compound, symmetry, case, functional, remark, result
Ba2Sr8Mg, P4/mmm, "neutral Sr vacancy (site 2 of 3), 33-atom cell", hybrid DFT (HSE06), -, D(E) averaged from about 0.4 eV below to about 0.4 eV above E_F 1.232 states/eV per atom
4H-zinc monosulfide, No. 186, "point defect As_Zn (site 2 of 2), 1 in 16", hybrid DFT (HSE06), -, substitution energy E_sub 4.5 eV
Y4HfN5, No. 87, -, DFT (PBEsol), -, D(E) averaged from about 0.2 eV below to about 0.2 eV above E_F 0.137 states/eV per atom; isotropic shear modulus μ (Hill approximation) 142.7 GPa; isotropic Young's modulus in the Voigt–Reuss–Hill (VRH) scheme 342.8 GPa; elastic stiffness constant C11 389.9 GPa; elastic stiffness constant C12 95.64 GPa; elastic stiffness constant C13 87.51 GPa
MnCo4, No. 87, -, PET-OMat-S (machine-learned potential), -, elastic stiffness constant C44 140.2 GPa; Poisson's ratio (Voigt–Reuss–Hill average) 0.134; v_L (polycrystal) 4.950 km s⁻¹; transverse sound velocity v_t of the polycrystalline aggregate 3.217 km s⁻¹; θ_D from the mean sound velocity 472.3 K
V2IrC, P63/mmc, "(11-20) surface, 5.6 Å film", DFT (PBEsol), -, surface energy σ 3.5 J/m²
HfTa5Mo4 (101), No. 123, 12.6 Å film, hybrid DFT (HSE06), -, calculated E_gap 0.0 eV
NdIr2Ge2, No. 129, -, DFT (r2SCAN), doubtful: the cell isn't fully relaxed, atomic volume 18 Å³/atom
SrGe2, Pnma, "neutral Ge vacancy (site 3 of 3), 24-atom cell, Ge-rich", vdW-DF2, doubtful: it includes the strain energy of another functional's geometry, formation enthalpy 0.7 eV
t-tellurium, -, "neutral point defect Li_i, 27-atom cell, from the pure elements", MACE-MPA-0 (machine-learned potential), doubtful: it relaxed to a cell whose proportions differ from the given one's by over 8%, formation enthalpy -0.9 eV
ScCuZnAl, No. 216, "point defect Y_Sc, 1 in 8", SOGGA, -, D(E) averaged from about 0.4 eV below to about 0.4 eV above E_F 0.292 states/eV per atom
MnFe4Co, No. 156, -, DFT (PBEsol), -, D(E) averaged from about 0.2 eV below to about 0.2 eV above E_F 1.263 states/eV per atom; isotropic shear modulus μ (Hill approximation) 187.7 GPa; isotropic Young's modulus in the Voigt–Reuss–Hill (VRH) scheme 470.4 GPa; elastic stiffness constant C11 577.0 GPa; elastic stiffness constant C12 201.1 GPa; elastic stiffness constant C13 163.9 GPa
CaPd2GaGe, P4/nmm, "(100) surface, 8.3 Å film", vdW-DF-cx, -, D(E) averaged from about 0.2 eV below to about 0.2 eV above E_F 0.536 states/eV per atom